Simulation summary

With HSE06, we obtain for Ti-site Fe (Fe_Ti) in anatase titanium dioxide (charge 0, spin 2, about D2d symmetry, nucleus: Ti with 6 O at 1.88 to 2.01 Å, 3.04 Å from the atom with the most spin, mean of 4 alike) (remark: hardly checked against measurements for such a metal) an isotropic part of the ⁴⁷Ti hyperfine tensor of -0.76 MHz and an anisotropic HFCC b(⁴⁷Ti) in A∥ = A_iso + 2b of -0.22 MHz.